Simulation summary

Formula  Space group  System  Functional  Remark  Surface formation energy [J/m2]
tetragonal Cu₅ZnSe₄  P4̄  (1 1 0)-oriented surface  r2SCAN  -  0.4
triclinic Sr₂La₂Mg₂TaSbO₁₂  P1  (1 1̄ 0)-oriented surface  r2SCAN  -  1.4
cubic ZrVNi₄  F4̄3m  (2 1 0)-oriented surface  r2SCAN  -  2.5
orthorhombic Hf₅Pt₂In₄  Pnma  (0 0 1)-oriented surface  r2SCAN  -  1.6
tetragonal Fe₅SiB₂  I4/mcm  (1 0 5)-oriented surface  r2SCAN  -  2.5
Li2ZnSe2  P42/nmc  (101) surface  r2SCAN+rVV10  -  0.4
SrPtGe2Si2O10  P-421c  (101) surface  r2SCAN  perhaps lowered by a distortion  1.5
monoclinic BeSi₃₀N₄₀  Pm  (1 0 0)-oriented surface  r2SCAN  may be polar  2.6
La6NiW2O13Cl5  P-1  (100) surface  r2SCAN+rVV10  -  0.7
Nb2GeC MAX phase  P63/mmc  (20-21) surface  r2SCAN+rVV10  -  2.4
rhombohedral Ni₂Sn₄Te  R3̄m  (0001)-oriented surface, NSP calculation  r2SCAN  -  0.1
orthorhombic potassium metatitanate  Cmce  (0 1 0)-oriented surface  r2SCAN  -  0.2
CsKAl6O4N4  I-42d  (116) surface  r2SCAN+rVV10  may be polar  1.9
Pa3Pt  Pnma  (001) surface  r2SCAN  -  1.6
chalcopyrite zinc silicon diphosphide  -  (1 0 1)-oriented surface  r2SCAN+rVV10  -  1.2
rhombohedral ScTaMnCo₃  R3m  (101̄4)-oriented surface  r2SCAN  -  2.3